Relaxed structures from a DFT study of Ti on Si's site at the 90° Shockley partial in Si (Fd-3m)

They can include metastable forms and reference structures, such as a clean host or a free molecule. Learned potentials proposed many of the starting structures, and made any amorphous part.

The defect in the dipole's cell (Si575Ti), relaxed in r2SCAN:
576
Lattice="18.8433 -18.9121 -0.0004 21.0148 18.9121 -0.0003 0 0 15.3992" pbc="T T T"
Si 23.082 -12.99 0.045
Si 18.671 -12.199 0.042
Si 25.255 -12.158 0.035
Si 11.934 -9.846 0.035
Si 18.64 -9.84 -0.002
Si 14.172 -9.045 0.002
Si 9.708 -5.785 0.049
Si 30.721 5.798 0.048
Si 28.514 9.859 0.027
Si 15.166 12.17 0.035
Si 21.755 12.214 0.046
Si 17.339 13.005 0.047
Si 21.005 -16.15 0.107
Si 16.554 -15.344 0.098
Si 16.456 -12.985 0.052
Si 7.478 -6.654 0.054
Si 9.697 -3.369 0.069
Si 31.776 -2.885 0.128
Si 5.066 -2.746 0.113
Si 35.356 2.764 0.112
Si 8.646 2.897 0.128
Si 30.729 3.382 0.068
Si 4.338 3.57 0.104
Si 32.951 6.667 0.054
Si 23.969 13.001 0.052
Si 17.239 15.359 0.104
Si 23.869 15.361 0.099
Si 19.41 16.181 0.099
Si 37.939 -0.379 0.197
Si 2.479 0.405 0.201
Si 4.737 -0.39 0.266
Si 35.682 0.41 0.265
Si 31.334 -0.607 0.534
Si 9.089 0.619 0.534
Si 29.064 -0.619 1.422
Si 11.358 0.627 1.421
Si 15.743 -0.398 1.685
Si 22.417 -0.387 1.746
Si 18.006 0.391 1.746
Si 24.68 0.401 1.685
Si 26.371 -5.925 1.839
Si 26.434 -3.587 1.798
Si 13.149 -3.473 1.823
Si 19.902 -3.541 1.822
Si 28.648 -2.9 1.782
Si 15.45 -2.742 1.815
Si 22.138 -2.736 1.81
Si 18.284 2.739 1.808
Si 24.977 2.746 1.812
Si 11.774 2.909 1.781
Si 20.521 3.543 1.818
Si 27.276 3.481 1.821
Si 13.989 3.593 1.798
Si 14.051 5.933 1.837
Si 22.876 6.657 1.849
Si 22.971 9 1.803
Si 15.296 -9.836 1.931
Si 21.947 -9.843 1.916
Si 28.519 -9.798 1.862
Si 17.527 -9.053 1.918
Si 24.143 -9.037 1.904
Si 30.738 -6.787 1.857
Si 17.561 -6.69 1.874
Si 24.165 -6.693 1.862
Si 13.086 -5.853 1.879
Si 19.794 -5.899 1.863
Si 20.63 5.901 1.856
Si 27.342 5.862 1.877
Si 16.256 6.701 1.859
Si 9.685 6.798 1.857
Si 16.26 9.048 1.891
Si 11.902 9.808 1.862
Si 25.163 9.846 1.914
Si 18.452 9.856 1.898
Si 17.693 -16.137 2.03
Si 19.891 -15.346 2.023
Si 13.092 -13.013 1.985
Si 19.786 -12.991 1.973
Si 15.319 -12.206 1.971
Si 21.983 -12.197 1.964
Si 10.818 -9.023 1.961
Si 10.828 -6.618 1.962
Si 32.916 -5.98 1.966
Si 6.317 -5.885 1.986
Si 32.857 -3.648 2.041
Si 6.246 -3.511 2.024
Si 34.985 -2.754 2.039
Si 8.466 -2.647 2.031
Si 31.959 2.661 2.03
Si 5.437 2.772 2.039
Si 34.179 3.527 2.024
Si 7.566 3.662 2.041
Si 7.507 5.993 1.966
Si 29.599 6.63 1.96
Si 29.616 9.035 1.96
Si 18.437 12.212 1.967
Si 25.105 12.218 1.97
Si 20.626 13.033 1.96
Si 20.523 15.384 2.012
Si 22.73 16.155 2.032
Si 1.408 -0.396 2.12
Si 39.013 0.415 2.118
Si 34.618 -0.407 2.214
Si 5.806 0.426 2.213
Si 8.085 -0.31 2.394
Si 32.338 0.323 2.393
Si 12.37 -0.308 3.416
Si 28.05 0.313 3.416
Si 25.756 -0.398 3.585
Si 14.662 0.397 3.586
Si 29.651 -3.747 3.732
Si 16.553 -3.538 3.746
Si 23.204 -3.53 3.739
Si 18.815 -2.751 3.743
Si 25.427 -2.741 3.715
Si 12.023 -2.648 3.74
Si 19.084 -0.4 3.678
Si 21.34 0.408 3.677
Si 14.987 2.737 3.714
Si 28.4 2.655 3.738
Si 21.61 2.759 3.741
Si 17.208 3.518 3.737
Si 23.874 3.544 3.744
Si 10.772 3.757 3.732
Si 18.639 -9.84 3.848
Si 25.225 -9.824 3.834
Si 20.854 -9.047 3.836
Si 27.421 -9.05 3.788
Si 14.199 -6.665 3.809
Si 20.886 -6.689 3.793
Si 27.426 -6.73 3.768
Si 29.644 -6.052 3.77
Si 16.454 -5.901 3.793
Si 23.1 -5.886 3.781
Si 17.304 5.868 3.78
Si 23.976 5.906 3.789
Si 10.779 6.062 3.77
Si 12.998 6.739 3.768
Si 19.516 6.656 3.789
Si 26.229 6.674 3.807
Si 19.444 8.996 3.834
Si 13.001 9.059 3.789
Si 15.198 9.836 3.834
Ti 21.788 9.864 3.834
Si 16.554 -15.345 3.947
Si 16.456 -12.986 3.901
Si 23.082 -12.99 3.895
Si 18.671 -12.199 3.892
Si 25.255 -12.158 3.885
Si 11.933 -9.846 3.885
Si 14.171 -9.046 3.851
Si 7.474 -6.655 3.905
Si 9.705 -5.787 3.899
Si 9.694 -3.371 3.92
Si 30.729 3.382 3.918
Si 30.72 5.798 3.898
Si 32.95 6.668 3.904
Si 26.262 9.055 3.851
Si 28.499 9.858 3.885
Si 15.167 12.17 3.886
Si 21.73 12.367 3.918
Si 17.338 13.007 3.896
Si 23.984 13.019 3.905
Si 23.884 15.376 3.949
Si 21.006 -16.148 3.957
Si 31.776 -2.885 3.978
Si 5.078 -2.733 3.963
Si 35.357 2.762 3.962
Si 8.646 2.898 3.978
Si 4.339 3.57 3.954
Si 17.24 15.36 3.955
Si 19.415 16.171 3.959
Si 4.741 -0.382 4.116
Si 37.942 -0.385 4.05
Si 2.48 0.407 4.05
Si 35.684 0.407 4.115
Si 31.334 -0.607 4.384
Si 9.089 0.62 4.384
Si 29.064 -0.619 5.271
Si 11.359 0.628 5.271
Si 15.744 -0.397 5.536
Si 24.68 0.402 5.535
Si 26.434 -3.587 5.648
Si 28.648 -2.9 5.631
Si 22.417 -0.387 5.596
Si 18.007 0.392 5.597
Si 11.774 2.909 5.632
Si 13.989 3.594 5.648
Si 28.519 -9.798 5.71
Si 30.738 -6.787 5.707
Si 17.561 -6.69 5.723
Si 24.165 -6.693 5.711
Si 13.086 -5.853 5.729
Si 19.794 -5.899 5.713
Si 26.371 -5.925 5.688
Si 13.149 -3.473 5.673
Si 19.902 -3.541 5.671
Si 15.45 -2.742 5.665
Si 22.138 -2.735 5.66
Si 18.285 2.74 5.66
Si 24.976 2.746 5.664
Si 20.522 3.546 5.671
Si 27.276 3.482 5.671
Si 14.052 5.934 5.689
Si 20.628 5.905 5.714
Si 27.341 5.862 5.728
Si 16.258 6.703 5.711
Si 22.869 6.678 5.727
Si 9.685 6.798 5.707
Si 11.902 9.809 5.711
Si 13.092 -13.013 5.834
Si 19.786 -12.991 5.823
Si 15.319 -12.206 5.82
Si 21.983 -12.197 5.813
Si 15.296 -9.835 5.78
Si 21.947 -9.843 5.766
Si 17.527 -9.052 5.767
Si 10.818 -9.023 5.811
Si 24.143 -9.037 5.754
Si 10.828 -6.618 5.812
Si 32.915 -5.98 5.817
Si 6.32 -5.883 5.837
Si 7.507 5.993 5.816
Si 29.599 6.63 5.811
Si 16.263 9.05 5.766
Si 29.615 9.035 5.812
Si 18.455 9.86 5.783
Si 25.169 9.851 5.798
Si 18.436 12.217 5.816
Si 25.108 12.222 5.826
Si 17.693 -16.137 5.881
Si 19.891 -15.346 5.874
Si 32.857 -3.648 5.891
Si 6.247 -3.509 5.876
Si 34.985 -2.754 5.891
Si 8.467 -2.646 5.883
Si 31.959 2.661 5.88
Si 5.437 2.772 5.891
Si 34.179 3.528 5.873
Si 7.567 3.662 5.891
Si 22.969 9.029 5.874
Si 20.618 13.054 5.859
Si 20.52 15.399 5.895
Si 22.731 16.158 5.883
Si 1.409 -0.393 5.969
Si 39.013 0.415 5.97
Si 34.618 -0.407 6.065
Si 5.806 0.427 6.067
Si 8.086 -0.309 6.245
Si 32.338 0.323 6.243
Si 12.374 -0.304 7.267
Si 28.05 0.313 7.266
Si 25.756 -0.398 7.435
Si 14.669 0.405 7.436
Si 19.084 -0.401 7.529
Si 21.34 0.406 7.528
Si 27.421 -9.05 7.638
Si 20.886 -6.689 7.642
Si 27.425 -6.731 7.617
Si 29.644 -6.052 7.62
Si 16.454 -5.901 7.643
Si 23.1 -5.886 7.631
Si 29.651 -3.748 7.582
Si 16.553 -3.538 7.596
Si 23.204 -3.53 7.588
Si 18.815 -2.751 7.593
Si 25.427 -2.741 7.564
Si 12.026 -2.645 7.59
Si 14.998 2.749 7.564
Si 28.401 2.655 7.588
Si 21.61 2.756 7.592
Si 17.22 3.538 7.588
Si 23.876 3.534 7.599
Si 10.772 3.757 7.583
Si 17.323 5.895 7.631
Si 23.976 5.893 7.647
Si 10.778 6.062 7.62
Si 12.996 6.739 7.619
Si 19.538 6.699 7.642
Si 12.991 9.059 7.642
Si 23.082 -12.99 7.745
Si 18.671 -12.199 7.742
Si 25.255 -12.158 7.735
Si 11.933 -9.846 7.735
Si 18.64 -9.839 7.697
Si 25.225 -9.825 7.683
Si 14.172 -9.045 7.701
Si 20.854 -9.047 7.685
Si 14.199 -6.665 7.658
Si 30.72 5.798 7.748
Si 26.228 6.676 7.657
Si 19.57 9.058 7.687
Si 26.284 9.058 7.715
Si 15.184 9.837 7.693
Si 21.783 9.859 7.723
Si 28.515 9.86 7.743
Si 15.165 12.171 7.738
Si 21.753 12.222 7.749
Si 17.337 13.007 7.748
Si 21.005 -16.148 7.807
Si 16.554 -15.344 7.798
Si 16.456 -12.985 7.751
Si 7.479 -6.652 7.757
Si 9.709 -5.784 7.75
Si 9.697 -3.368 7.771
Si 31.776 -2.885 7.828
Si 5.067 -2.745 7.814
Si 35.356 2.765 7.812
Si 8.646 2.897 7.829
Si 30.729 3.382 7.768
Si 4.338 3.57 7.805
Si 32.951 6.667 7.754
Si 23.97 13.004 7.755
Si 17.238 15.361 7.807
Si 23.87 15.364 7.8
Si 19.407 16.188 7.823
Si 37.938 -0.374 7.907
Si 2.479 0.407 7.901
Si 4.737 -0.389 7.965
Si 35.681 0.411 7.967
Si 31.334 -0.607 8.233
Si 9.09 0.62 8.235
Si 29.064 -0.619 9.12
Si 11.36 0.628 9.121
Si 15.745 -0.395 9.386
Si 22.417 -0.388 9.446
Si 18.008 0.395 9.447
Si 24.681 0.398 9.386
Si 26.37 -5.926 9.537
Si 26.434 -3.589 9.496
Si 13.15 -3.471 9.523
Si 19.902 -3.541 9.521
Si 28.647 -2.901 9.48
Si 15.451 -2.74 9.515
Si 22.139 -2.736 9.51
Si 18.287 2.744 9.509
Si 24.979 2.742 9.517
Si 11.776 2.91 9.481
Si 20.523 3.549 9.52
Si 27.278 3.481 9.521
Si 13.991 3.596 9.498
Si 14.053 5.934 9.538
Si 15.298 -9.835 9.63
Si 21.946 -9.843 9.615
Si 28.515 -9.799 9.562
Si 17.529 -9.052 9.617
Si 24.142 -9.037 9.603
Si 30.736 -6.787 9.558
Si 17.561 -6.69 9.573
Si 24.165 -6.694 9.561
Si 13.088 -5.851 9.579
Si 19.794 -5.899 9.563
Si 20.631 5.909 9.561
Si 27.341 5.862 9.578
Si 16.258 6.704 9.561
Si 22.865 6.701 9.569
Si 9.684 6.797 9.557
Si 16.278 9.048 9.605
Si 22.899 9.066 9.63
Si 11.897 9.809 9.564
Si 25.134 9.85 9.631
Si 18.475 9.855 9.616
Si 17.694 -16.134 9.732
Si 19.892 -15.345 9.724
Si 13.093 -13.013 9.685
Si 19.786 -12.99 9.673
Si 15.319 -12.205 9.67
Si 21.984 -12.196 9.663
Si 10.824 -9.022 9.664
Si 10.831 -6.618 9.663
Si 32.914 -5.98 9.668
Si 6.32 -5.884 9.686
Si 32.855 -3.648 9.742
Si 6.245 -3.512 9.725
Si 34.983 -2.755 9.741
Si 8.466 -2.647 9.732
Si 31.96 2.66 9.73
Si 5.437 2.769 9.74
Si 34.179 3.528 9.724
Si 7.566 3.661 9.741
Si 7.506 5.992 9.666
Si 29.6 6.63 9.661
Si 29.624 9.035 9.667
Si 18.44 12.211 9.664
Si 25.108 12.221 9.673
Si 20.637 13.011 9.679
Si 20.53 15.367 9.728
Si 22.729 16.157 9.732
Si 1.407 -0.395 9.819
Si 39.015 0.42 9.822
Si 34.617 -0.408 9.915
Si 5.804 0.423 9.915
Si 8.085 -0.31 10.094
Si 32.337 0.323 10.094
Si 12.375 -0.304 11.116
Si 28.051 0.312 11.115
Si 25.759 -0.405 11.283
Si 14.669 0.406 11.286
Si 29.649 -3.747 11.432
Si 16.554 -3.537 11.446
Si 23.204 -3.532 11.438
Si 18.815 -2.75 11.442
Si 25.428 -2.746 11.413
Si 12.026 -2.645 11.439
Si 19.084 -0.399 11.378
Si 21.341 0.407 11.377
Si 14.998 2.749 11.414
Si 28.402 2.654 11.437
Si 21.611 2.758 11.44
Si 17.221 3.539 11.437
Si 23.873 3.545 11.443
Si 10.772 3.757 11.432
Si 18.64 -9.839 11.547
Si 25.222 -9.825 11.534
Si 20.854 -9.047 11.535
Si 27.417 -9.05 11.488
Si 14.201 -6.664 11.508
Si 20.886 -6.689 11.492
Si 27.424 -6.73 11.468
Si 29.642 -6.052 11.47
Si 16.455 -5.9 11.493
Si 23.1 -5.887 11.481
Si 17.324 5.896 11.48
Si 23.973 5.91 11.489
Si 10.778 6.062 11.47
Si 12.997 6.739 11.467
Si 19.539 6.7 11.491
Si 26.227 6.676 11.506
Si 12.999 9.06 11.488
Si 19.569 9.059 11.535
Si 15.196 9.835 11.534
Si 21.784 9.855 11.546
Si 16.553 -15.342 11.648
Si 16.456 -12.984 11.601
Si 23.082 -12.991 11.595
Si 18.671 -12.199 11.592
Si 25.254 -12.158 11.585
Si 11.94 -9.846 11.585
Si 14.176 -9.045 11.551
Si 7.477 -6.654 11.605
Si 9.708 -5.785 11.599
Si 9.696 -3.369 11.62
Si 30.731 3.381 11.618
Si 30.722 5.797 11.597
Si 32.952 6.667 11.604
Si 26.259 9.058 11.551
Si 28.499 9.859 11.585
Si 15.168 12.17 11.586
Si 21.752 12.215 11.596
Si 17.341 13.004 11.597
Si 23.968 13.001 11.603
Si 23.869 15.361 11.649
Si 21.006 -16.149 11.657
Si 31.774 -2.885 11.678
Si 5.066 -2.747 11.663
Si 35.358 2.762 11.662
Si 8.646 2.897 11.678
Si 4.339 3.569 11.654
Si 17.24 15.357 11.655
Si 19.416 16.167 11.66
Si 4.737 -0.391 11.815
Si 37.942 -0.387 11.751
Si 2.479 0.405 11.75
Si 35.685 0.407 11.815
Si 31.333 -0.607 12.084
Si 9.089 0.619 12.084
Si 29.063 -0.619 12.971
Si 11.36 0.628 12.971
Si 15.745 -0.395 13.235
Si 24.682 0.395 13.23
Si 26.433 -3.588 13.348
Si 28.647 -2.9 13.331
Si 22.418 -0.389 13.294
Si 18.008 0.394 13.296
Si 11.776 2.91 13.331
Si 13.99 3.595 13.347
Si 28.515 -9.799 13.409
Si 30.736 -6.787 13.406
Si 17.561 -6.69 13.423
Si 24.165 -6.694 13.411
Si 13.087 -5.852 13.429
Si 19.794 -5.9 13.413
Si 26.37 -5.926 13.389
Si 13.15 -3.472 13.372
Si 19.902 -3.541 13.371
Si 15.451 -2.74 13.365
Si 22.138 -2.737 13.359
Si 18.286 2.743 13.358
Si 24.98 2.737 13.355
Si 20.523 3.548 13.369
Si 27.278 3.48 13.369
Si 14.052 5.934 13.387
Si 20.632 5.908 13.41
Si 27.343 5.861 13.425
Si 16.258 6.703 13.41
Si 22.865 6.698 13.42
Si 9.684 6.797 13.406
Si 11.896 9.809 13.408
Si 13.093 -13.013 13.534
Si 19.786 -12.991 13.523
Si 15.319 -12.205 13.521
Si 21.983 -12.197 13.513
Si 15.298 -9.835 13.481
Si 21.946 -9.843 13.466
Si 17.529 -9.052 13.467
Si 10.824 -9.022 13.508
Si 24.142 -9.037 13.454
Si 10.83 -6.618 13.511
Si 32.914 -5.98 13.515
Si 6.319 -5.885 13.535
Si 7.506 5.992 13.516
Si 29.601 6.63 13.509
Si 16.278 9.047 13.453
Si 29.623 9.035 13.504
Si 22.899 9.064 13.451
Si 25.133 9.848 13.48
Si 18.475 9.854 13.466
Si 18.44 12.209 13.516
Si 25.107 12.219 13.521
Si 20.637 13.007 13.528
Si 17.694 -16.135 13.579
Si 19.891 -15.346 13.573
Si 32.855 -3.648 13.59
Si 6.244 -3.512 13.575
Si 34.983 -2.755 13.589
Si 8.466 -2.648 13.581
Si 31.959 2.66 13.58
Si 5.437 2.769 13.589
Si 34.18 3.527 13.573
Si 7.566 3.66 13.59
Si 20.531 15.364 13.575
Si 22.729 16.155 13.581
Si 1.407 -0.396 13.669
Si 39.015 0.418 13.667
Si 34.618 -0.408 13.763
Si 5.804 0.422 13.764
Si 8.084 -0.31 13.943
Si 32.338 0.323 13.943
Si 12.374 -0.304 14.966
Si 28.05 0.313 14.966
Si 25.756 -0.399 15.134
Si 14.668 0.405 15.135
Si 19.084 -0.402 15.227
Si 21.34 0.404 15.225
Si 27.421 -9.05 15.338
Si 20.886 -6.689 15.343
Si 27.425 -6.73 15.318
Si 29.644 -6.053 15.32
Si 16.454 -5.901 15.343
Si 23.1 -5.886 15.331
Si 29.651 -3.748 15.282
Si 16.553 -3.539 15.296
Si 23.204 -3.53 15.288
Si 18.815 -2.752 15.292
Si 25.427 -2.741 15.264
Si 12.026 -2.645 15.289
Si 14.997 2.748 15.264
Si 28.401 2.655 15.287
Si 21.611 2.753 15.288
Si 17.22 3.537 15.287
Si 23.878 3.525 15.283
Si 10.772 3.757 15.281
Si 17.322 5.894 15.329
Si 23.982 5.88 15.323
Si 10.777 6.061 15.319
Si 12.996 6.738 15.316
Si 19.537 6.697 15.339
Si 12.99 9.059 15.333
Si 25.225 -9.825 15.384
Si 20.854 -9.047 15.386
Si 14.199 -6.665 15.358
Si 26.23 6.673 15.354
Si 19.571 9.055 15.383
Si 26.283 9.057 15.388
Si 15.182 9.836 15.374
Si 21.786 9.852 15.371
